DFT results

Crystal	Symmetry	System	Method	Principal ¹⁴N hyperfine value (smallest in size) [MHz]	Principal ¹⁴N hyperfine value (middle in size) [MHz]	Principal ¹⁴N hyperfine value (largest in size) [MHz]	Core-polarization part of the isotropic ¹⁴N hyperfine coupling [MHz]
β-Si3N4	P63/m	C on N's site next to P on Si's site, charge +1, spin 1/2, on the N site with 3 Si at a mean 1.73 Å, about Cs symmetry, nucleus: N with 1 P at 1.66 Å and 2 Si at 1.78 Å, 2.77 Å from the atom with the most spin, mean of 2 alike	HSE06	2.24	2.33	6.12	-0.99